Simulation summary

[PBE+D3] Mg2Zn3S5 (Cm), neutral Zn-on-Mg antisite (site 2 of 2), 30-atom cell, from the pure elements (remark: doubtful: it includes the strain energy of another functional's geometry): energy of formation = 1.32 eV
[DFT-r2SCAN] ThFe₂ (Fd-3m, No. 227), hafnium dopant on a thorium site, 12.5% Hf-doped: density of states N(E) averaged over approximately EF ± 0.4 eV = 1.084 states/eV per atom, spin polarization near EF = -26.61 %, net spin magnetic moment per cell = 29.98 Bohr magnetons, maximum spin magnetic moment on a single atom = 2.509 Bohr magnetons